First-principles data

Crystal  Space group  Theory  Result
BaIn₂UBr₈  P2/m  r2SCAN+U  electron mass 6° off the a-axis 9.0 m₀; effective electron mass at 6° to the ab-plane normal 34 m₀
CaCu$_2$S$_2$  P$\bar{3}$m1  HSE06 hybrid DFT  calculated smallest valence-to-conduction band separation at the same k-point 2.42 eV; calculated E$_g$^SOC 2.41 eV
ordered SrMg$_2$Ge$_{1.5}$Si$_{0.5}$  P$\bar{4}$m2  r2SCAN meta-GGA  Sr-site V$_{zz}$ 1.76 ×10²¹ V/m²; η$_Q$(Sr) 0.11; Sr quadrupolar coupling magnitude 13.0 MHz; highest nuclear quadrupole resonance frequency of strontium 2.16 MHz; Si-site V$_{zz}$ -6.40 ×10²¹ V/m²; η$_Q$(Si) 0.00
Sc$_4$Ru$_7$As$_6$  Im$\bar{3}$m  r2SCAN meta-GGA  mean atomic volume 15.6 A^3/atom
Mn$_3$TeS$_8$  R$\bar{3}$m  r2SCAN+rVV10  mean atomic volume 19.9 A^3/atom
LaAc$_2$CuS$_5$  Cmc2$_1$  r2SCAN meta-GGA  La-site V$_{zz}$ -8.46 ×10²¹ V/m²; η$_Q$(La) 0.78; La quadrupolar coupling magnitude 42.1 MHz; highest nuclear quadrupole resonance frequency of lanthanum 8.44 MHz; Cu-site V$_{zz}$ 3.29 ×10²¹ V/m²; η$_Q$(Cu) 0.03
Ca$_2$MnIr$_3$Ga$_4$  P$\bar{4}$m2  r2SCAN meta-GGA  Mn quadrupolar coupling magnitude 42.7 MHz; highest nuclear quadrupole resonance frequency of manganese 12.7 MHz
TaCrP  Pnma  r2SCAN meta-GGA  modulus of elasticity in shear 140 GPa; E-modulus 349 GPa; Poisson's ratio ν 0.25; calculated density 10.9 g/cm³; K 233 GPa; universal anisotropy index A^U 0.24